Simulation summary

compound, symmetry, theory, result
V6Ru5Pt, Immm, DFT-r2SCAN, (ρλ)_max (worst transport axis) 9.96 ×10⁻¹⁶ Ω m²; spin polarization of the current 18 %
MgHfIrIn, P4mm, DFT-r2SCAN, (ρλ)_max (worst transport axis) 68.3 ×10⁻¹⁶ Ω m²
SrCa₂Ge, Cmcm, DFT-r2SCAN, (ρλ)_max (worst transport axis) 232 ×10⁻¹⁶ Ω m²; spin polarization of the current 45 %
ordered Ba₀.₇₅Sr₀.₂₅, Cmcm, DFT-r2SCAN, (ρλ)_max (worst transport axis) 93.4 ×10⁻¹⁶ Ω m²; spin polarization of the current 1 %
Ba₂S, P4/nmm, r2SCAN+rVV10, (ρλ)_max (worst transport axis) 706 ×10⁻¹⁶ Ω m²
MnCoGa2, I4/mmm, DFT-r2SCAN, (ρλ)_max (worst transport axis) 46.7 ×10⁻¹⁶ Ω m²
La₃PdGe₃, Imm2, DFT-r2SCAN, (ρλ)_max (worst transport axis) 368 ×10⁻¹⁶ Ω m²
Ba2Ag2Ga, C2/m, DFT-r2SCAN, (ρλ)_max (worst transport axis) 72.8 ×10⁻¹⁶ Ω m²
CoPd₃Cu₂, P4/mmm, DFT-r2SCAN, (ρλ)_max (worst transport axis) 27.9 ×10⁻¹⁶ Ω m²
BaMg₂IrAl, P4/mmm, DFT-r2SCAN, (ρλ)_max (worst transport axis) 48.5 ×10⁻¹⁶ Ω m²
La2Ag3, Cmcm, DFT-r2SCAN, (ρλ)_max (worst transport axis) 45.1 ×10⁻¹⁶ Ω m²
Ba₂MgCu₂, R3̄m, r2SCAN+rVV10, (ρλ)_max (worst transport axis) 31.7 ×10⁻¹⁶ Ω m²
La₂RuSi₂, C2/m, DFT-r2SCAN, (ρλ)_max (worst transport axis) 57.5 ×10⁻¹⁶ Ω m²
LaB, Cmcm, r2SCAN+rVV10, (ρλ)_max (worst transport axis) 56.2 ×10⁻¹⁶ Ω m²
Sr6GaAl, I4/mmm, DFT-r2SCAN, (ρλ)_max (worst transport axis) 493 ×10⁻¹⁶ Ω m²
Sr₂Ca, Cm, DFT-r2SCAN, (ρλ)_max (worst transport axis) 163 ×10⁻¹⁶ Ω m²; spin polarization of the current 84 %
Sr₆AuZn, I4/mmm, DFT-r2SCAN, (ρλ)_max (worst transport axis) 45.5 ×10⁻¹⁶ Ω m²
La₄SbN₂, Cmcm, DFT-r2SCAN, (ρλ)_max (worst transport axis) 58.9 ×10⁻¹⁶ Ω m²
Y₄Pd₂O, I4/mmm, DFT-r2SCAN, (ρλ)_max (worst transport axis) 100 ×10⁻¹⁶ Ω m²
Sr₂YAg, P4mm, DFT-r2SCAN, (ρλ)_max (worst transport axis) 678 ×10⁻¹⁶ Ω m²
CrSb₂, P1̄, DFT-r2SCAN, (ρλ)_max (worst transport axis) 206 ×10⁻¹⁶ Ω m²
Sr₈Ag₂Si, Cm, DFT-r2SCAN, (ρλ)_max (worst transport axis) 213 ×10⁻¹⁶ Ω m²
Y₂PtS, R3̄m, DFT-r2SCAN, (ρλ)_max (worst transport axis) 49.3 ×10⁻¹⁶ Ω m²
Mn₂N, Cmcm, DFT-r2SCAN, (ρλ)_max (worst transport axis) 146 ×10⁻¹⁶ Ω m²
BaLa₂Rh, R3m, DFT-r2SCAN, (ρλ)_max (worst transport axis) 70.5 ×10⁻¹⁶ Ω m²
Ba₇LaRh₃, R3m, r2SCAN+rVV10, (ρλ)_max (worst transport axis) 37.6 ×10⁻¹⁶ Ω m²; spin polarization of the current 8 %
Tb2Co7B3, P6/mmm, DFT-r2SCAN, (ρλ)_max (worst transport axis) 31.1 ×10⁻¹⁶ Ω m²; spin polarization of the current 23 %
Nb₂Mn₃Ru, C2, DFT-r2SCAN, (ρλ)_max (worst transport axis) 27.0 ×10⁻¹⁶ Ω m²
CeSb, P4/mmm, r2SCAN+rVV10, (ρλ)_max (worst transport axis) 40.3 ×10⁻¹⁶ Ω m²
Gd₂CoGe₂, C2/m, DFT-r2SCAN, (ρλ)_max (worst transport axis) 51.3 ×10⁻¹⁶ Ω m²; spin polarization of the current -8 %
Sc₅O₂, C2/c, DFT-r2SCAN, (ρλ)_max (worst transport axis) 145 ×10⁻¹⁶ Ω m²
SrLaAl, Cmcm, DFT-r2SCAN, (ρλ)_max (worst transport axis) 61.6 ×10⁻¹⁶ Ω m²